B3LYP-D4/C-PCM gives H3PO4-mediated Ge–Si bond hydrolysis in Ge(SiH3)3–SiH3 (SiGe cluster model) in water (microsolvated by 3 additional H2O, c(etchant) = 1 mol/L, direct path without an adduct) (remark: this method missed its lab check; ωB97M-V's barriers for Ge and SiGe are far above those from measured etch rates) an increase in Gibbs energy at 25 °C across the pair of points setting the barrier in ωB97M-V of 196.5 kJ/mol.
B3LYP-D4/C-PCM predicts that the aqueous cleavage of the Si-O bond of Si(CH3)2(OH)-OSi(OH)3 (a cluster model of a low-k organosilicate) by HF with HCl (3 further explicit waters, etchant at 1 mol/L, its parts already together, associative path) (remark: this method missed its lab check) has an increase in Gibbs energy at 25 °C across the pair of points setting the barrier in ωB97M-V of 61.4 kJ/mol.
B3LYP-D4/C-PCM gives the aqueous cleavage of the Si-Si bond of Si(SiH3)F2-SiH3 (a cluster model of silicon) by F⁻ (1 further explicit water, etchant at 1 mol/L, associative path) (remark: this method missed its lab check; rough, as its top isn't a saddle; with so few waters the barrier may be far off) an increase in Gibbs energy at 25 °C across the pair of points setting the barrier in ωB97M-V of 80.9 kJ/mol.
B3LYP-D4/C-PCM gives the attack of aqueous HF2⁻ on the SiGe cluster model SiH2(OH)-Si(SiH3)2GeH3 with cleavage of the Si–Si bond (3 added explicit waters, c(etchant) = 1 mol/L, along the associative path) (remark: this method missed its lab check; rough, as its top isn't a saddle) an increase in Gibbs energy at 25 °C across the pair of points setting the barrier in ωB97M-V of 63.5 kJ/mol.
B3LYP-D4/C-PCM gives the oxidation of the Si-Si bond in the silicon cluster model SiH(OH)2-SiH3 by aqueous H2O2/HCl (3 more explicit waters, c(etchant) = 1 mol/L, etchant preassembled, oxidation in multiple steps) (remark: this method missed its lab check) an increase in Gibbs energy at 25 °C across the pair of points setting the barrier in ωB97M-V of 72.1 kJ/mol.
B3LYP-D4/C-PCM gives the H3PO4-assisted Si(NH2)2F-NHSiH3 + H2O reaction (aqueous Si–N cleavage, silicon nitride cluster model) (3 added explicit waters, c(etchant) = 1 mol/L, along the associative path) (remark: this method missed its lab check; probably overstates the barrier, as another protonated group would leave first; another of the molecules may react from a side branch more easily; ωB97M-V's Si-N barriers are far below those from measured etch rates) an increase in Gibbs energy at 25 °C across the pair of points setting the barrier in ωB97M-V of 59.3 kJ/mol.
B3LYP-D4/C-PCM predicts that Si-H bond cleavage in Si(SiH3)3-H (Si cluster model) by aqueous HF (2 added explicit waters, c(etchant) = 1 mol/L, along the associative path) (remark: this method missed its lab check) has an increase in Gibbs energy at 25 °C across the pair of points setting the barrier in ωB97M-V of 151.4 kJ/mol.
B3LYP-D4/C-PCM predicts that Ge–Ge bond scission in GeH2(OH)-GeH3 (Ge cluster model) by aqueous OH⁻ in the presence of N(CH3)4⁺ (reactants plus 3 explicit H2O, preformed etchant complex conc. 1 M, associative mechanism) (remark: this method missed its lab check; ωB97M-V's barriers for Ge and SiGe are far above those from measured etch rates) has an increase in Gibbs energy at 25 °C across the pair of points setting the barrier in ωB97M-V of 73.1 kJ/mol.